| crystal | case | theory | remark | removal energy (at the easiest site found, with any ligands taken from the surface) [eV] |
|---|---|---|---|---|
| mixed H/Br-terminated Si(111), made from the one-H-per-top-Si-atom surface by replacing 2.6 H per nm² with Br | removal of one surface atom as SiBr2(g), surface unit cell of 1.15 nm² | HSE06//r2SCAN+rVV10 | not checked against measurements; an upper bound | 6.41 |
| AlN(10-10), with one NH2 on each top Al and one H on each top N, after adsorbing 1.1 HCl per nm² | removal of one surface atom as NH3(g), 0.93 nm² cell | rev-vdW-DF2//r2SCAN+rVV10 | not checked against measurements; an upper bound | 0.58 |
| initially clean β-Si3N4(10-10) surface after adsorption of 6.8 HCl molecules per nm² | removal of one surface atom as NH3(g), surface unit cell of 1.32 nm² | HSE06//r2SCAN+rVV10 | not checked against measurements; a rebuilt layer, which a real surface needn't reach; an upper bound | 5.47 |
| H-adsorbed NiAl(110) (θ = 13.0 H/nm², initially adsorbate-free surface) | removal of one surface atom as Ni(g), surface unit cell of 0.92 nm² | RPBE//r2SCAN+rVV10 | not checked against measurements; an upper bound | 4.76 |
| initially bare TiN(100), after adsorbing 16.8 F per nm² | removal of one surface atom as TiF4(g), 0.71 nm² cell | RPBE//r2SCAN+rVV10 | not checked against measurements; a rebuilt layer, which a real surface needn't reach; an upper bound; the slab may be too thin | 2.73 |
| initially bare NiSi(010), in the setting Pnma, whose b is the shortest axis, after adsorbing 28.3 H per nm² | removal of one surface atom as Ni(g), 1.13 nm² cell | RPBE//r2SCAN+rVV10 | not checked against measurements; a rebuilt layer, which a real surface needn't reach; an upper bound; the starting surface has a lower form | 4.77 |
| initially bare Cu(110), after adsorbing 16.7 H per nm² | removal of one surface atom as CuH(g), 0.72 nm² cell | RPBE//r2SCAN+rVV10 | not checked against measurements; a rebuilt layer, which a real surface needn't reach; an upper bound | 2.26 |
| HBr/wz-ZnO(10-10) adsorption system (3.0 molecules nm⁻², initially bare surface) | removal of one surface atom as H2O(g), surface unit cell of 1.34 nm² | RPBE//r2SCAN+rVV10 | not checked against measurements; an upper bound | 2.20 |
| reorganized amorphous HfO2 surface with F after removal of 3.3 O/nm² and addition of 2 F in place of each | removal of one surface atom as HfF4(g), surface unit cell of 1.20 nm² | HSE06//r2SCAN+rVV10 | not checked against measurements; a rebuilt layer, which a real surface needn't reach; an upper bound; one patch of a glass that a learned potential made; the slab may be too thin | 2.16 |
| rearranged form of amorphous InGaZnO4 with OH, after replacing 6.9 OH per nm² by Cl | removal of one surface atom as InCl3(g), 1.16 nm² cell | HSE06//r2SCAN+rVV10 | not checked against measurements; a rebuilt layer, which a real surface needn't reach; an upper bound; one patch of a glass that a learned potential made | 2.60 |
| Ge(100)-p(2×2) + 7.8 H/nm², adsorbed on the bare buckled-dimer surface | removal of one surface atom as GeH2(g), surface unit cell of 1.28 nm² | RPBE//r2SCAN+rVV10 | not checked against measurements; a rebuilt layer, which a real surface needn't reach; an upper bound | 2.73 |
| initially bare monoclinic ZrO2(-111), after adsorbing 5.3 HCl per nm² | removal of one surface atom as H2O(g), 1.33 nm² cell | RPBE//r2SCAN+rVV10 | not checked against measurements; a rebuilt layer, which a real surface needn't reach; an upper bound | 0.83 |
| Mo(100) + 10.1 F/nm² (adsorbed on the bare surface) | removal of one surface atom as MoF6(g), surface unit cell of 0.79 nm² | rev-vdW-DF2//r2SCAN+rVV10 | not checked against measurements; an upper bound; r2SCAN+rVV10's magnetism here may be an artefact | 8.24 |
| Si0.5Ge0.5(100)-(2×1) with one H per dimer atom, after substituting Br for 1.6 H per nm² | removal of one surface atom as SiBr(g), surface unit cell of 1.23 nm² | HSE06//r2SCAN+rVV10 | not checked against measurements; an upper bound; one random arrangement of the alloy | 5.92 |
| initially bare RuAl(110), after adsorbing 23.9 O per nm² | removal of one surface atom as Ru(g), 1.00 nm² cell | r2SCAN+rVV10 | not checked against measurements; a rebuilt layer, which a real surface needn't reach; an upper bound; r2SCAN+rVV10's magnetism here may be an artefact | 8.21 |
| hydroxylated α-quartz SiO2(0001) with 9.7 geminal silanols per nm², after adsorption of 4.2 HCl per nm² | removal of one surface atom as H2O(g), surface unit cell of 1.44 nm² | rev-vdW-DF2//r2SCAN+rVV10 | not checked against measurements; an upper bound | 0.95 |
| initially bare Al(110), after adsorbing 13.3 H per nm² | removal of one surface atom as AlH(g), 0.90 nm² cell | rev-vdW-DF2//r2SCAN+rVV10 | not checked against measurements; a rebuilt layer, which a real surface needn't reach; an upper bound | 2.88 |
| initially bare GaAs(110), after adsorbing 13.3 Cl per nm² | removal of one surface atom as AsCl3(g), 1.35 nm² cell | HSE06//r2SCAN+rVV10 | not checked against measurements; a rebuilt layer, which a real surface needn't reach; an upper bound | 0.74 |
| H-covered diamond(100) at 23.7 H atoms/nm², starting from the clean (2×1) symmetric-dimer surface | removal of one surface atom as CH2(g), surface unit cell of 1.01 nm² | rev-vdW-DF2//r2SCAN+rVV10 | not checked against measurements; a rebuilt layer, which a real surface needn't reach; an upper bound; r2SCAN+rVV10's magnetism here may be an artefact | 4.50 |
| rearranged form of fluorinated rutile TiO2(110), with terminal F and bridging F, after replacing 1.7 O per nm² by 2 F each | removal of one surface atom as TiF4(g), surface unit cell of 1.15 nm² | rev-vdW-DF2//r2SCAN+rVV10 | not checked against measurements; a rebuilt layer, which a real surface needn't reach; an upper bound; sensitive to the slab's thickness | 2.01 |
| Cl-substituted monolayer MoS2 with 5.7 S atoms per nm² replaced | removal of one surface atom as SCl2(g), surface unit cell of 1.40 nm² | r2SCAN+rVV10 | not checked against measurements; a rebuilt layer, which a real surface needn't reach; an upper bound | 8.26 |
| Pd(111) + 22.9 H/nm² (adsorbed on the bare surface) | removal of one surface atom as Pd(g), surface unit cell of 0.79 nm² | RPBE//r2SCAN+rVV10 | not checked against measurements; an upper bound; its electronic state is in doubt; r2SCAN+rVV10's magnetism here may be an artefact | 4.15 |
| initially bare InP(110), after adsorbing 4.1 H per nm² | removal of one surface atom as PH3(g), 1.47 nm² cell | RPBE//r2SCAN+rVV10 | not checked against measurements; an upper bound | 0.42 |
| OH-bearing a-Al2O3 + 3.6 HCl(ads)/nm² in a rearranged geometry | removal of one surface atom as AlCl3(g), surface unit cell of 1.11 nm² | r2SCAN+rVV10 | not checked against measurements; a rebuilt layer, which a real surface needn't reach; an upper bound; one patch of a glass that a learned potential made | 3.48 |
| MgO(100) slab with 8.5 HCl per nm² adsorbed on its originally bare surface | removal of one surface atom as H2O(g), surface unit cell of 1.41 nm² | r2SCAN+rVV10 | not checked against measurements; a rebuilt layer, which a real surface needn't reach; an upper bound | 2.27 |
| 4H-SiC(0001), with one H on each top Si atom, after adsorbing 6.1 H per nm² | removal of one surface atom as SiH2(g), surface unit cell of 0.98 nm² | rev-vdW-DF2//r2SCAN+rVV10 | not checked against measurements; a rebuilt layer, which a real surface needn't reach; an upper bound; on the hexagonally stacked one of this polytype's two terraces | 3.73 |
| hydroxylated β-Ga2O3(010) (terminal OH: 5.8 nm⁻², bridging OH: 5.8 nm⁻²) after 11.6 OH → Br substitutions per nm² | removal of one surface atom as GaBr3(g), surface unit cell of 1.37 nm² | rev-vdW-DF2//r2SCAN+rVV10 | not checked against measurements; a rebuilt layer, which a real surface needn't reach; an upper bound | 0.81 |